compound	symmetry	system	functional	density of states within about 0.4 eV of the Fermi energy [states/eV per atom]	energy relative to the unstrained structure [meV atom⁻¹]	uniaxial tensile stress (negative in compression) [GPa]
PdNiGeSi	Pm, no. 6	under uniaxial strain of -3% in the [100] direction	GGA-PBEsol	0.289	5.810	-4.378